| formula | case | functional | remark | largest energy rise from any state to any later state along the reaction coordinate, including product desorption [eV] |
|---|---|---|---|---|
| α-cristobalite SiO2(101) with a single-silanol density of 4.9 nm⁻² | reaction O-H* + TiCp(NMe2)3 → O-Ti(C5H5)(NMe2)2* + HNMe2 (first ligand exchange), 1.63 nm² supercell | HSE06-D3(BJ)//r2SCAN+rVV10 with a ωB97M-V cluster correction | r2SCAN+rVV10 missed its lab check on barriers; a barrierless path may exist; a higher saddle may lie on the way; includes a rearrangement after desorption; the saddle covers only a later part of the step | 0.25 |